| crystal | system | theory | remark | activation barrier from the adsorbed state [eV] |
|---|---|---|---|---|
| methylated amorphous SiO2 (a model of SiOCH), with 2.8 Si-CH3 and 1.4 OH per nm² | reaction O-H* + Ir(acac)3 → O-Ir(acac)2* + Hacac (Ir(acac)3 = tris(acetylacetonato)iridium) at a full inhibitor layer of (dimethylamino)trimethylsilane (bound by SiMe3(NMe2) + H* → SiC3H9* + C2H7N; 0.7 per nm²), 1.45 nm² cell | rev-vdW-DF2//r2SCAN+rVV10 | not checked against measurements; crowded by its periodic images; one patch of a glass that a learned potential made; the slab may have a lower form | 2.47 |